Simulation summary

* IrPdZnSn (I-4m2), (100)-oriented surface, 8.3 Å film: SevenNet-0 (machine-learned potential) E_surf 0.87 J m⁻²
* CoIn8 (P-62m), (10-10)-oriented surface, 6.7 Å film: PET-OMat-S (machine-learned potential) E_surf 0.35 J m⁻²
* CaCu2GeSe4 (I-42m), (100)-oriented surface, 12.2 Å film: PET-MAD-S 1.6 (machine-learned potential) E_surf 0.65 J m⁻²
* LaCuGa3 (I4mm), (100)-oriented surface, 6.4 Å film: r2SCAN meta-GGA E_surf 1.18 J m⁻²
* V3PdCu (I4mm), (110)-oriented surface, 8.5 Å film: DFT (PBEsol) E_surf 2.37 J m⁻²
* HfZr3VN5 (I4mm), (110)-oriented surface, 9.0 Å film: DFT (PBEsol) (remark: not the ground state) E_surf 1.48 J m⁻²
* Zn2OS (I-42d), (110)-oriented surface, 7.0 Å film: rMS-RPBEl (remark: doubtful: it includes the strain energy of another functional's geometry) E_surf 0.45 J m⁻²
* HfZr2NbN4 (P4/mmm), (110)-oriented surface, 4.5 Å film: DFT (PBEsol) E_surf 1.58 J m⁻²